Calculated properties

When Ca3Ni3Pt2O12 (C2/m) is calculated with r2SCAN meta-GGA (remark: the magnetic order is undecided), the magnetic moment is 0.0 μB/atom.